hafnium rhenium sulfide (Hf3ReS8) (Pmm2) by PBE+D3(BJ) => volume 20.1 Å³ per atom
MgCaAsI (Pmm2), +1.5% equibiaxial strain in (001) by GGA-PBEsol => volume 36.1 Å³ per atom